Simulation summary

formula & symmetry & method & remark & result \\
\hline
ScTi3 & P63/mmc & hybrid DFT (HSE06) & - & calculated VBM–CBM gap 0.00 eV \\
NbLaSe4 & C2/c & DFT (r2SCAN) & doubtful: the gap is so narrow that the bands may be inverted & direction-averaged hole mass m_h (harmonic mean) 0.335 m_0 \\
B2AsP & Cm & PET-OMAD-S (machine-learned potential) & - & ΔE_f -0.21 eV per atom \\
Al2Se5 & I4/m & PET-MAD-S 1.6 (machine-learned potential) & - & cell volume per atom 25.3 Å³ per atom \\